[r2SCAN+rVV10 with HSE06 band edges] CdZnSe2 (Pmn21), F on Se's site, site 2a at 0 0.1 0.61: emission width at 300 K (hole capture at charge -1) = 0.41 eV
[r²SCAN] NiCr2S4 (C2/m, no. 12), (100)-oriented surface, top layer a half-occupied layer of Ni, then S: moment within spheres of topmost atoms (Ni) = 0.33 μB, moment within spheres of topmost atoms (Cr) = 2.58 μB
[r2SCAN with HSE06 band edges] KCuZrSe3 (Cmcm), Sm on Cu's site, in the growth that favours it most (remark: further charges may be stable): formation energy with Fermi level at valence band top (charge +2) = 1.42 eV
[r2SCAN+rVV10 with HSE06 band edges] YCuTe2 (P3m1, no. 156), yttrium on the copper site (Y_Cu) (remark: further charges may be stable): unpaired electrons (charge +2) = 0.00, unpaired electrons (charge +1) = 1
[r²SCAN] ThNi2Si2 (I4/mmm, no. 139), (103)-oriented surface, top layer Ni, then Si: outer atoms move out from slab middle (Ni) = -0.43 Å
[r²SCAN] koutekite (Cu5As2), (010)-oriented surface, top layer a half-occupied layer of Cu, then Cu and As: surface energy = 0.74 J/m²
[r2SCAN+rVV10] Cu2CdSnTe3S (Cm, no. 8), (11-1)-oriented surface, top layer Te, then Sn, from the bulk band edges: electron affinity = 4.62 eV
[r²SCAN] RbYO2 (R-3m, no. 166), (0001)-oriented surface, top layer a half-occupied layer of Rb, then O (remark: The ionisation energy lies outside the usual range, so it may be wrong): tensile surface stress averaged over directions = 0.3 N/m
[r²SCAN] Ir3S8 (R-3), Ir and S on each other's sites, charge: 0: energy to exchange two nearby atoms = 4.73 eV
[HSE06] quartz (silicon(IV) oxide) (P3221, no. 154), sulfur–carbon defect pair (S_O–C_Si) (remark: C_Si–S_O(-2) can rearrange into a lower defect; some electrons of C_Si–S_O(-2) may be the host's own; C_Si–S_O can rearrange into a lower defect; the host may rearrange around C_Si–S_O(-2); some electrons of C_Si(-2) may be the host's own; the host may rearrange around C_Si(-2)): binding energy (positive if they attract) (C_Si(-2) + S_O(0) → C_Si–S_O(-2)) = 1.63 eV
[r2SCAN with HSE06 band edges] Li2Mg2(SO4)3 (Pbcn, no. 60), missing magnesium atom (v_Mg): zero phonon line (electron capture at charge -1) = 4.59 eV, relaxation energy (electron capture at charge -1) = 1.72 eV, mean phonon energy (electron capture at charge -1) = 98 meV, lower bound on the Huang Rhys factor (electron capture at charge -1) = 17.5, classical barrier to nonradiative capture (electron capture at charge -1) = 1.21 eV, emission peak if radiative (electron capture at charge -1) = 2.88 eV
[r²SCAN] Ni2MnGa (I4/mmm), (101) surface, ending in half a plane of Mn over Ni: moment within spheres of topmost atoms (Mn) = 4.01 μB, moment within spheres of topmost atoms (Ni) = 0.41 μB
[r2SCAN+rVV10 with HSE06 band edges] La3CuSiSe7 (P63, no. 173), copper on the silicon site (Cu_Si), under the most favorable growth conditions for the defect (remark: further charges may be stable): formation energy with Fermi level at valence band top (charge -1) = 2.06 eV, formation energy with Fermi level at valence band top (charge -2) = 2.97 eV, formation energy with Fermi level at valence band top (charge -3) = 4.37 eV
[r2SCAN with HSE06 band edges] Sr3Al3Ge2SbO14 (P321, no. 150), gallium atom occupying a germanium lattice site (Ga_Ge): emission width at 300 K (electron capture at charge 0) = 0.68 eV
[r2SCAN with HSE06 band edges] KZr(HPO4)(PO4) (P2/c), Ba on K's site, site 2e at 0 0.02 0.25 (remark: further charges may be stable): transition level above valence band (+1/0) = 4.85 eV, transition level below conduction band (+1/0) = 1.33 eV
[r2SCAN with HSE06 band edges] scandium orthoniobate (Pnc2, no. 30), oxygen self-interstitial (O_i), under the most favorable growth conditions for the defect: formation energy with Fermi level in mid gap = 2.51 eV
[r2SCAN+rVV10 with HSE06 band edges] AgMg2InSe4 (I-42m), Fe on Mg's site: transition level above valence band (+1/0) = 0.93 eV, transition level below conduction band (+1/0) = 1.29 eV
[r²SCAN] VMn (Pm-3m, no. 221), (110)-oriented surface, top layer VMn, then VMn: moment within spheres of topmost atoms (V) = 2.26 μB, moment within spheres of topmost atoms (Mn) = 3.33 μB
[r2SCAN+rVV10 with HSE06 band edges] dibismuth tritelluride (C2/m, no. 12), interstitial hydrogen (H_i), under the most favorable growth conditions for the defect: formation energy with Fermi level in mid gap = 1.11 eV
[r²SCAN] (Ta0.75Sb0.25)2O5 (C2/c, no. 15), random alloy: volume = 11.9 Å³ per atom
[r2SCAN+rVV10] Pb0.244Sr0.756Se (Fm-3m, no. 225), random alloy: volume = 30.1 Å³ per atom
[r²SCAN] Fe3Co4Ge2 (P-3m1, no. 164), (01-13)-oriented surface, top layer Fe3Co4Ge2, then Fe3Co4Ge2: work function = 4.74 eV
[r2SCAN+rVV10] ZnSnSbAs (R3m, no. 160), (10-11)-oriented surface, top layer a half-occupied layer of Zn, then As: work function = 4.93 eV
[r²SCAN] CuAl3As2Se2 (P-4m2, no. 115), (114)-oriented surface, top layer CuAl3As2Se2, then CuAl3As2Se2: outer atoms move out from slab middle (As) = 0.23 Å, outer atoms move out from slab middle (Cu) = -0.60 Å